DFT results

tetragonal MgZn2O3 [I4/mmm] by LDA → harmonic mean of the directional hole effective masses 0.807 m₀
zinc-blende ZnS by GLLB-SC → harmonic mean of the directional hole effective masses 0.406 m₀ [expt.: hole mass = 0.59 m_e (zincblende, 300 K)]